Calculated properties

r²SCAN shifted to the HSE06 gap run on Bi2ClF5 (Immm) finished: refractive index na at 589 nm = 2.02, index of refraction along b at a wavelength of 589 nm = 1.87, refractive index n in the crystallographic c direction at λ = 589 nm = 2.08
r²SCAN shifted to the HSE06 gap run on Cm2O2(CN2) (P-3m1) finished: n(E ⊥ c) at 589 nm = 2.01, refractive index n in the crystallographic c direction at λ = 589 nm = 2.33
r²SCAN+rVV10 shifted to the HSE06 gap run on KSe2Br4 (P1) finished: principal refractive index at 589 nm (46° from a) = 2.39, principal refractive index at 589 nm (44° from a) = 2.48, refractive index for 589 nm light polarised at an angle of 32° to the b-axis = 2.65
r²SCAN+rVV10 shifted to the HSE06 gap run on Sr2BaGe3S9 (P-1) finished: index of refraction at 589 nm for light polarized 34° from the c-axis = 2.29, principal refractive index at 589 nm (52° from a) = 2.32, principal refractive index at 589 nm (38° from a) = 2.35
r²SCAN+rVV10 shifted to the HSE06 gap run on Pu2LiCsS4 (Cmcm) finished: refractive index na at 589 nm = 2.40, index of refraction along b at a wavelength of 589 nm = 2.35, refractive index n in the crystallographic c direction at λ = 589 nm = 2.47
r²SCAN+rVV10 shifted to the HSE06 gap run on PuY2Tl3Se6 (C2/m) finished: principal refractive index at 589 nm (5° from a) = 2.75, refractive index (589 nm, nearly ⊥ ab plane) = 2.77, index of refraction along b at a wavelength of 589 nm = 2.78
r²SCAN shifted to the HSE06 gap run on BaCr10S16 (P-1) finished: refractive index for 589 nm light polarised at an angle of 11° to the b-axis = 3.34, refractive index (589 nm, nearly ⊥ ab plane) = 3.45, refractive index na at 589 nm = 3.63
r²SCAN+rVV10 shifted to the HSE06 gap run on C17H17N3O2S (P21) finished: index of refraction along b at a wavelength of 589 nm = 1.70, refractive index (589 nm, nearly ⊥ ab plane) = 1.79, principal refractive index at 589 nm (7° from a) = 1.83
r²SCAN shifted to the HSE06 gap run on MgZnPdO4 (Imma) finished: refractive index na at 589 nm = 2.41, index of refraction along b at a wavelength of 589 nm = 2.53, refractive index n in the crystallographic c direction at λ = 589 nm = 2.51
r²SCAN+rVV10 shifted to the HSE06 gap run on InCd2AgS4 (Cm) finished: index of refraction along b at a wavelength of 589 nm = 2.41, n (λ = 589 nm, E nearly ⊥ bc) = 2.49, index of refraction at 589 nm for light polarized 7° from the c-axis = 2.61
r²SCAN+U shifted to the HSE06 gap run on CrMn2O5 (P2/c) finished: index of refraction at 589 nm for light polarized 6° from the c-axis = 3.13, n (λ = 589 nm, E nearly ⊥ bc) = 3.27, index of refraction along b at a wavelength of 589 nm = 3.56
r²SCAN+rVV10 shifted to the HSE06 gap run on C8H6N2O4 (C2221) finished: refractive index na at 589 nm = 1.73, index of refraction along b at a wavelength of 589 nm = 2.40, refractive index n in the crystallographic c direction at λ = 589 nm = 1.79